With AM05, we obtain for a neutral Si self-interstitial in Co$_3$Al$_3$Si (R-3m, #166) (28-atom supercell) a density of states within about 0.4 eV of the Fermi energy of 0.594 states/eV per atom and a highest spin magnetic moment among all atomic sites of 0.001 μ_B.
Calculations on Pt replacing Pd in Ca$_2$Pd$_2$Cu (C2/m, #12) (on 1 of 12 sublattice sites) with r²SCAN yield a lattice constant a of 7.050 Å, a b lattice parameter of 8.557 Å, a lattice parameter c of 4.272 Å, a mean dopant–neighbour distance over the 10 closest atoms of 2.877 Å and a ΔV/V (per-atom volumes) of -0.091 %.
Calculations on vanadium replacing Si in orthorhombic SiSe$_2$ (on 1 of 12 sublattice sites) with r2SCAN+D3(BJ) yield a lattice constant a of 5.805 Å, a b lattice parameter of 9.933 Å, a lattice parameter c of 5.824 Å, a mean dopant–neighbour distance over the 4 closest atoms of 2.339 Å and a ΔV/V (per-atom volumes) of -0.179 %.
With PBEsol, we obtain for BaCaSn (Pnma) a calculated minimum direct band gap of 0.212 eV.
Calculations on a neutral Ga antisite on the Zn site in BaZn$_2$GaP (I4mm, #107) (vs. pure elements, 25 atoms/cell) with PET-OMAD-S (machine-learned potential) yield a formation enthalpy of 0.14 eV.
With HSE06, we obtain for Nb replacing Sn in CoSn$_2$ (I4/mcm, #140) (on 1 of 16 sublattice sites) a ΔE$_{sub}$ of 0.06 eV.
Calculations on a (010) film of ScZrZn3 (about 13 Å thick (on the ordered crystal's own axes), with Mg for the outermost Sc) with PBEsol+SOC yield a density of states within about 0.2 eV of the Fermi energy of 0.622 states/eV per atom.
With r²SCAN, we obtain for Hf replacing vanadium in Ba$_3$V$_2$O$_8$ (R-3m, #166) (on 1 of 4 sublattice sites) (remark: doubtful) a ΔE$_{sub}$ of 2.10 eV.
Calculations on W replacing Co in D019 MoCo$_3$ (on 1 of 18 sublattice sites) with r²SCAN yield a density of states within about 0.4 eV of the Fermi energy of 0.775 states/eV per atom, a spin polarization near the Fermi level of -5.93 %, a total magnetic moment per cell of 11.29 μ_B and a highest spin magnetic moment among all atomic sites of 1.129 μ_B.
With EV93, we obtain for a neutral Y vacancy in Y2CoZn (Fm-3m) (32-atom cell) a density of states within about 0.4 eV of the Fermi energy of 0.809 states/eV per atom.
Calculations on a (101) slab of Zr$_5$Ag (P4/mmm, #123) (t$_{film}$ = 12.2 Å) with r²SCAN yield a specific surface energy of 1.77 J m-2.
With r²SCAN, we obtain for MgPbSnSe$_3$ (P3m1, #156) a formation energy of -0.80 eV per atom.
Calculations on Hf replacing Pd (next to 9 Pd and 5 Ti) in Ti$_3$Pd$_5$ (P4/mmm, #123) (on 1 of 20 sublattice sites) with r2SCAN+SOC (remark: doubtful: it includes the strain energy of another functional's geometry) yield a ΔE$_{sub}$ of 1.69 eV.
Calculations on K$_2$CdSnS$_4$ (C2, #5) with HSE06 yield an effective mass of electrons of 0.35 m_0.
With PBEsol, we obtain for a (100) slab of TiCo$_2$Al (Imm2, #44) (t$_{film}$ = 7.7 Å) a work function φ of 4.24 eV.
Calculations on Pb replacing Nb in BaNb$_2$O$_6$ (Pbam, #55) (on 1 of 8 sublattice sites) with PET-OMat-S (machine-learned potential) yield a ΔE$_{sub}$ of 7.79 eV.
With v2-sregTM, we obtain for a (110) slab of Pd$_4$P (I4$_1$/a, #88) (t$_{film}$ = 5.4 Å) a density of states within about 0.2 eV of the Fermi energy of 0.445 states/eV per atom.
With LDA, we obtain for Y$_3$ZnAl$_2$ (P-3m1, #164) a density of states within about 0.4 eV of the Fermi energy of 0.587 states/eV per atom.
Calculations on a (110) slab of ordered InP$_{0.25}$As$_{0.75}$ (Pmn2$_1$, #31) (t$_{film}$ = 8.3 Å) with MS1 (remark: doubtful: it includes the strain energy of another functional's geometry) yield a specific surface energy of 0.70 J m-2.
With rVV10, we obtain for InGaS$_2$Se (Cmc2$_1$, #36) a calculated E$_{gap}$ of 0.94 eV.
With PBEsol, we obtain for the (110) surface of CoPt4Zn (P4/mmm) (3.9 Å film) a work function φ of 5.41 eV.
Calculations on the neutral Se vacancy in Y$_6$Ge$_3$Se$_2$Te (C2/m, #12) (vs. pure elements, 36 atoms/cell) with PBEsol yield a formation enthalpy of 4.54 eV.
Calculations on the (100) surface of SrBe2N2 (I4/mcm) (11.2 Å film) with HSE06 yield a specific surface energy of 2.22 J m-2.
Calculations on ScZrS (P4/nmm, #129) with r²SCAN yield a lattice constant a of 3.630 Å and a lattice parameter c of 9.220 Å.